Simulation summary

crystal; space group; case; theory; remark; result
Zr2V3C2N3; I4mm, #107; -; PBE; -; formation energy -0.91 eV/atom
PdNiGe2; Pmn21; -0.75% biaxial strain in the (001) plane; PBEsol; -; volume 14.5 Å³/atom
wurtzite AlSb; -; (0001)-plane biaxial strain: -2.4%; MACE-MPA-0 (machine-learned potential); -; "energy relative to the unstrained cell 11.68 meV/atom; mean in-plane stress, positive in tension -2.673 GPa"
NbCr2C3; P-62m, #189; at 10 gigapascals; r²SCAN; -; "lattice constant a 4.845 Å; lattice constant c 2.687 Å; density 7.080 g/cm³; mean distance to the nearest neighbour 2.080 Å; mean distance from the Cr site to its 6 nearest neighbours 2.058 Å"
Au6Cr2O8BrCl; P4mm, #99; -; PET-OMat-S (machine-learned potential); doubtful: it relaxed to a cell whose proportions differ from the given one's by over 8%; lowest optical phonon at the zone centre (negative if imaginary) -103.0 cm⁻¹
SrAl6ZrO12; C2; -1% biaxial strain in the (100) plane; PBE; -; volume 12.4 Å³/atom
Al8C4S3O; R3m, #160; (0001)-plane biaxial strain: +1.5%; GLLB-SC; -; calculated smallest direct gap 1.559 eV
Sc2AlBiO6; R3, #146; (0001)-plane biaxial strain: +1%; PBEsol; -; strain normal to the (0001) plane -0.913 %
Hf3ZrO8; P-4m2, #115; -; PBE; -; "lattice constant a 3.607 Å; lattice constant c 10.47 Å; density 9.197 g/cm³; mean distance to the nearest neighbour 2.079 Å; shortest distance from O to its first shell of neighbours 2.078 Å; longest distance from O to its first shell of neighbours 2.080 Å"
Cd2HgS3; Imm2, #44; ε_biax = -2.25% in the (001) plane, all other strains zero; PBEsol; without LO-TO splitting; highest zone-center phonon 312 cm-1
InGaAl2O6; R3; -0.8% biaxial strain in the (0001) plane; PBE; -; volume 10.0 Å³/atom
C40 TaGe2; -; (0001)-plane biaxial strain: +1.5%; CHGNet 0.3.0 (machine-learned potential); -; "energy relative to the unstrained cell 4.534 meV/atom; mean in-plane stress, positive in tension 2.714 GPa"
Si2CSn; Pmm2; at 5 GPa; revTPSS; -; calculated band gap 0.00 eV
L12 NbIr3; -; -; RPBE; -; "density of states within about 0.2 eV of the Fermi level 0.412 states/eV per atom; mean Fermi velocity 5.880 10⁵ m/s"
AgAu3Se2; R-3m, #166; -; PBE+SOC; -; density of states within about 0.2 eV of the Fermi level 0.455 states/eV per atom
YAlIn2N4; Pmm2, #25; -; PBE; doubtful: the gap is so narrow that the bands may be inverted; electron effective mass 0.09 m_e